gaseous [GaF3]2, name: gallium trifluoride dimer
functional: binary-encounter-Bethe (BEB) theory on G0W0 levels//ωB97X-D3(BJ)
remark: not checked against measurements
total electron-impact ionization cross section Q_ion(500 eV): 7.91 Å²
total electron-impact ionization cross section Q_ion(1000 eV): 5.23 Å²

AlH(CH3)2 adsorbed on the CH3-precovered (7.8 nm⁻²), Al/Ir-terminated IrAl(110) surface, 1.02 nm² of surface per periodic cell
functional: r2SCAN+rVV10//rev-vdW-DF2
remark: the same calculation in rev-vdW-DF2 missed its lab check on clean surfaces; an adsorbed state may be short-lived
adsorption energy (negative values indicate binding): -0.69 eV